Computed values

With r2SCAN with spin–orbit coupling, we obtain for trigonal Ba3CaO9Os2 [P-3m1] an Os orbital moment for magnetization along the c axis of -0.079 μB and an orbital moment per Os atom (M ∥ a) of -0.069 μB. Calculations on AgSn2As3 [Cc] with r2SCAN+rVV10 yield an Ag rms displacement from equilibrium along a, ⟨u_a²⟩^(1/2), at 298 K of 0.150 Å, a b-axis RMS displacement of Ag at 298 K of 0.154 Å, a root mean square atomic displacement (Ag, ∥ c, 298 K) of 0.153 Å, a Sn rms displacement from equilibrium along a, ⟨u_a²⟩^(1/2), at 298 K of 0.113 Å, a b-axis RMS displacement of Sn at 298 K of 0.112 Å and a root mean square atomic displacement (Sn, ∥ c, 298 K) of 0.111 Å. Calculations on Ce6US12 [R-3] with r2SCAN+rVV10 yield a mean Ce Bader volume of 20.0 Å³, a mean U Bader volume of 18.6 Å³ and a mean S Bader volume of 29.9 Å³. Calculations on triclinic C12H10CoN4O6V2 [P-1] with r2SCAN+rVV10 yield a mean Co Bader volume of 10.4 Å³, a mean V Bader volume of 7.7 Å³, a mean C Bader volume of 9.9 Å³, a mean O Bader volume of 17.1 Å³, a mean N Bader volume of 11.9 Å³ and a mean H Bader volume of 5.8 Å³.